DFT results

[r2SCAN with spin–orbit coupling] C₁₈H₁₅Br₂NO₂ (space group #7): r2SCAN gap with the coupling = 2.39 eV
[r2SCAN with spin–orbit coupling] Cs2BeTe2 (space group Ibam): r2SCAN gap with the coupling = 2.78 eV
[r2SCAN with spin–orbit coupling] WMo3Te4Se4 (space group P3m1): r2SCAN gap with the coupling = 0.42 eV
[r2SCAN with spin–orbit coupling] KBiZn₂Cl₈ (space group #148): r2SCAN gap with the coupling = 2.71 eV
[r2SCAN with spin–orbit coupling] Ca3In2Br8 (space group C2/m): r2SCAN gap with the coupling = 3.78 eV
[r2SCAN with spin–orbit coupling] La₃ScO₆ (space group #148): r2SCAN gap with the coupling = 4.51 eV
[r2SCAN with spin–orbit coupling] C₁₆H₂₄N₆O₂₂ (space group #2): r2SCAN gap with the coupling = 2.76 eV
[r2SCAN with spin–orbit coupling] scheelite-type rubidium pertechnetate: r2SCAN gap with the coupling = 3.88 eV
[r2SCAN with spin–orbit coupling] Sr2CeThAs4 (space group P2/m): r2SCAN gap with the coupling = 0.53 eV
[r2SCAN with spin–orbit coupling] Na6OSe2 (space group P-3m1): r2SCAN gap with the coupling = 2.03 eV
[r2SCAN with spin–orbit coupling] BeAl2Po4 (space group I-4): r2SCAN gap with the coupling = 0.64 eV
[r2SCAN with spin–orbit coupling] LaSb₃S₆ (space group #11): r2SCAN gap with the coupling = 1.12 eV